Simulation summary

formula & space group & system & theory & theoretical VBM–CBM gap [eV] & experiment \\
\hline
C4H12Br6O4Ta2 & P-1, no. 2 & - & rVV10 & 2.39 & - \\
AgCu2Ru5 & Cm & - & r2SCAN & 0.00 & - \\
HfZr2TiN4 & Pmm2, no. 25 & - & HSE06 & 0.00 & - \\
HfVRuNi & P4mm, no. 99 & - & LDA & 0.00 & - \\
La6Co2Mn & P-31m, no. 162 & - & PBEsol & 0.00 & - \\
La2GeBr2 & P-3m1, no. 164 & - & TPSSh & 0.75 & - \\
Ga5AsSb4 & I-4, no. 82 & (110) biaxial strain, ε_∥ = +1.5%, ε_⊥ = 0 & r2SCAN & 0.16 & unstrained GaAs0.2Sb0.8 (alloy, F-43m): band gap 0.68 eV (polycrystal, 300 K, optical) \\
Ir3B2 & Imma, no. 74 & - & r2SCAN & 0.00 & - \\